First-principles data

## ZrTe2Br2 [C2/m]
r²SCAN+rVV10 results
mass density: 5.45 g cm⁻³
E_coh: 3.89 eV atom⁻¹

## TaGaO4 [P2/c], temperature: 300
Boltzmann equation in PET-MAD, on a structure that the potential relaxed and DFT didn't results
orientationally averaged κ_ph at T = 300 K from the BTE with MLIP force constants: 9.71 W/m-K
BTE-calculated κ_latt in the direction of easiest heat flow at 300 K (ML interatomic potential): 12.36 W/m-K
LTC in the most thermally resistive direction at 300 K from the phonon Boltzmann equation with MLIP force constants: 7.22 W/m-K
κ_L anisotropy (max/min) at 300 K from the phonon BTE with an ML potential: 1.71
isotropic average of κ_l at 300 K in the absence of isotopic disorder (MLFF-based Boltzmann transport calculation): 9.74 W/m-K
mean relative phonon linewidth at 300 K (BTE, machine-learning potential): 1.8 %

## ZrPI [Pmmn]
HSE06 results
calculated band gap E_g: 0.52 eV

## ordered SrSn0.5Si0.5O3 [Fm-3m]
r2SCAN results
mass density: 6.09 g cm⁻³
formation energy with respect to competing phases: 133 meV per atom
E_coh: 5.60 eV atom⁻¹

## CuMgBO3 [P21/m]
r²SCAN+rVV10 with independent particles and HSE06's gap, where absorption reaches 1 per μm results
remark: 0.62 eV above the gap
E(α = 1 μm⁻¹): 3.25 eV

## PbBiPo [P4/nmm], wavelength: 250, thickness: 10
r²SCAN, for the best-conducting or the mean polarisation results
remark: above a zero of ε1 at 5.19 eV that is too damped to count
energy of the first plasmon for the polarisation of highest conductivity or averaged over polarisations: 14.24 eV

## BaH5SB [Cm]
r²SCAN+rVV10 results
total magnetic moment per atom: 0.00 μ_B/atom

## Ho4O5Br2 [P-4m2]
r²SCAN+D4 results
mass density: 7.62 g cm⁻³

## Ca3RhC3N3 [P6_3/m], temperature: 300
r2SCAN results
relative weight of four-phonon processes in the scattering of heat-conducting phonons at 300 K (r2SCAN Boltzmann transport): 25 %
phonon mean-free-path at a normalised accumulated thermal conductivity of 0.5 at 300 K (Peierls–Boltzmann equation, r²SCAN): 17.9 nm

## SrGeF6 [R-3m]
r2SCAN results
formation enthalpy: -3.33 eV atom⁻¹

## SnTl2S3 [C2/m]
HSE06 with spin-orbit coupling results
difference between the direct and fundamental band gaps (HSE06+SOC): 0.28 eV
E_g(HSE06) − E_g(HSE06+SOC): 0.24 eV

## Na2InBr3 [P4/nmm]
r²SCAN+rVV10 results
atomic volume: 28.6 A^3/atom

## FeLa2N3 [Immm]
r2SCAN results
total magnetic moment per atom: 0.00 μ_B/atom

## ReZn2NaN4 [P-1]
r2SCAN results
mass density: 6.29 g cm⁻³
E_coh: 4.06 eV atom⁻¹

## RhTe6Br3 [R-3c]
r²SCAN+D4 results
m*_DOS,e: 1.27 m0
smallest splitting between the lowest and next conduction bands near the conduction band minimum: 0.00 eV
electron effective mass in the lightest direction: 0.33 m0
largest principal value of the conduction-band effective mass tensor: 0.89 m0
energy of the next band above the CBM at the same k-point, relative to the CBM: 0.29 eV
hole density-of-states effective mass: 1.51 m0

## NBrCl2 [Pmm2]
r²SCAN+D4 results
calculated direct band gap: 2.14 eV

## PdSbAs [P2_13]
r2SCAN results
atomic volume: 20.6 A^3/atom

## InSnCl3 [R-3]
r²SCAN+rVV10 results
mass density: 3.72 g cm⁻³
formation energy with respect to competing phases: 54 meV per atom
E_coh: 3.09 eV atom⁻¹

## Al4Co3Na7O14 [C2/m]
HSE06 results
calculated band gap E_g: 4.53 eV

## TlICl [P4/nmm]
r²SCAN+rVV10 results
atomic volume: 34.4 A^3/atom

## CaNiN [P42/mmc]
PBEsol results
ρ_ph(77 K) from Ziman's resistivity formula: 0.36 uOhm cm
phonon-limited temperature coefficient of resistivity α (300 K): 0.45 % per K
resistivity of a square wire of width 8 nm at 300 K: 5.8 uOhm cm

## Pb3Se2Br2 [R-3m]
optB86b-vdW results
calculated band gap E_g: 1.02 eV
expt.: Pb3Se2Br2 (cubic): band gap = 1.48 eV

## IrLaSb2 [P4/nmm]
r2SCAN results
atomic volume: 25.1 A^3/atom

## Zr2Pb3N2S2 [P3m1]
r²SCAN+rVV10 results
atomic volume: 21.4 A^3/atom